Ge3TeSe2 (P21/m) by r2SCAN+rVV10 => effective hole mass parallel to a 0.36 m₀, effective hole mass parallel to b 0.66 m₀, hole effective mass perpendicular to the ab plane 8.9 m₀
Fe2ZnF6 (P21/c) by r2SCAN+U => hole effective mass mh* at 7° from [100] 29 m₀